Relaxed structures from a DFT study of In on Hf's site next to Ta on Hf's site in HfO2 (P21/c)

They can include metastable forms, forms that only their symmetry keeps from distorting, and reference structures, such as a clean host or a free molecule. Many lattices were held, and may come from another functional. Learned potentials proposed many of the starting structures, and made any amorphous part.

A supercell with the defect (46 Hf, 1 In, 96 O and 1 Ta atoms, charge -1, net moment 1 μB), relaxed in HSE06:
144
Lattice="-4.2489 10.3633 -5.2169 4.2489 10.3633 5.2169 11.0918 -5.1816 -5.2374" pbc="T T T"
In 7.77 5.352 -8.91
O 6.143 6.527 -7.92
O 6.612 3.795 -7.709
O 6.666 9.03 -7.731
O 8.489 0.882 -7.048
O 3.36 6.045 -7.033
O 8.57 6.092 -6.957
O 8.486 11.247 -7.048
Hf 5.097 4.973 -6.764
Hf 5.093 10.135 -6.762
Hf 7.309 2.374 -6.319
Hf 7.326 7.535 -6.321
Hf 2.194 7.551 -6.309
O 9.006 -1.701 -6.03
O 3.909 3.465 -6.025
O 9.042 3.477 -6.03
O 3.911 8.636 -6.034
O -1.207 8.651 -6.01
O 9.014 8.678 -6.016
O 10.791 -3.87 -5.426
O 10.853 1.263 -5.354
O 10.855 11.615 -5.352
O 5.748 1.26 -5.347
O 0.634 6.425 -5.34
O 5.739 6.432 -5.332
O 10.814 6.448 -5.333
O 0.63 11.614 -5.34
O 5.74 11.621 -5.349
O 6.223 3.926 -5.108
O 1.115 9.1 -5.117
O 6.213 9.113 -5.119
O 8.054 1.723 -4.43
O 2.935 6.901 -4.422
O 8.027 6.927 -4.401
O -2.182 12.134 -4.449
O 2.937 12.08 -4.431
O 8.049 12.081 -4.436
Hf 9.792 -2.402 -4.151
Hf 4.659 7.987 -4.15
Hf 9.762 7.99 -4.15
Hf 9.767 13.18 -4.153
Hf 4.657 2.809 -4.149
Hf 9.766 2.811 -4.148
Hf -0.442 7.979 -4.134
Hf -0.487 13.16 -4.146
Hf 4.649 13.167 -4.149
Hf 6.886 0.212 -3.702
Hf 11.986 0.218 -3.712
Hf 1.762 5.391 -3.696
Hf 6.872 5.402 -3.702
Hf 11.975 5.4 -3.716
Hf 1.755 10.573 -3.692
Hf 6.876 10.579 -3.71
Hf 11.985 10.581 -3.715
Hf 6.873 15.763 -3.701
O 8.598 -0.879 -3.423
O 3.48 4.31 -3.419
O 8.586 4.313 -3.42
O -1.51 9.494 -3.354
O 3.488 9.494 -3.427
O 8.589 9.498 -3.414
O 3.473 14.672 -3.419
O 8.578 14.671 -3.424
O 5.313 1.332 -2.736
O 10.423 1.334 -2.74
O 0.2 6.514 -2.724
O 5.308 6.519 -2.726
O 10.41 6.515 -2.734
O 0.185 11.688 -2.724
O 5.315 11.697 -2.742
O 10.421 11.679 -2.744
O 5.302 16.88 -2.731
O 5.786 -1.338 -2.507
O 0.665 3.848 -2.504
O 5.785 3.846 -2.503
O 10.895 3.846 -2.518
O 0.735 9.027 -2.5
O 5.79 9.026 -2.506
O 10.899 9.026 -2.509
O 0.665 14.202 -2.492
O 5.778 14.209 -2.504
O 2.507 0.871 -1.826
O 7.62 0.867 -1.821
O 7.61 6.046 -1.807
O 2.505 6.053 -1.815
O 12.715 6.058 -1.84
O 2.523 11.247 -1.83
O 7.617 11.236 -1.82
O 2.498 16.416 -1.808
Hf 4.218 -0.219 -1.533
Hf -0.894 4.96 -1.521
Hf 4.222 4.962 -1.529
Hf 9.332 4.968 -1.539
Ta -0.879 10.127 -1.536
Hf 4.223 10.147 -1.543
Hf 9.335 10.148 -1.542
Hf -0.893 15.328 -1.524
Hf 4.207 15.32 -1.533
Hf 1.322 2.364 -1.083
Hf 6.441 2.371 -1.09
Hf 11.556 2.375 -1.099
Hf 1.332 7.558 -1.088
Hf 6.439 7.555 -1.088
Hf 11.557 7.559 -1.094
Hf 1.303 12.707 -1.09
Hf 6.447 12.74 -1.095
Hf 1.319 17.935 -1.079
O 3.048 3.47 -0.82
O 8.158 3.459 -0.814
O 13.251 3.477 -0.818
O 3.052 8.646 -0.806
O 8.156 8.642 -0.811
O 3.03 13.819 -0.809
O 4.873 6.437 -0.116
O 9.984 6.439 -0.125
O 4.881 11.618 -0.135
O 0.237 3.942 0.11
O 5.355 3.925 0.105
O 10.461 3.929 0.1
O 0.227 9.11 0.102
O 5.357 9.106 0.104
O 10.461 9.11 0.102
O 0.244 14.285 0.118
O 5.347 14.281 0.106
O 0.211 19.451 0.076
O 2.068 6.91 0.798
O 7.18 6.898 0.797
O 12.291 6.903 0.787
O 2.067 12.067 0.785
O 7.191 12.08 0.786
O 2.067 17.276 0.806
Hf 3.786 7.996 1.081
Hf 8.899 7.987 1.073
Hf 3.78 13.168 1.069
Hf 5.999 5.393 1.525
Hf 6.009 10.581 1.513
O 2.62 4.33 1.804
O 2.602 9.492 1.802
O 7.725 9.485 1.802
O 2.607 14.667 1.807
O 4.443 6.523 2.493
O 4.448 11.693 2.462
O 4.92 9.034 2.708
Hf 3.351 10.16 3.692
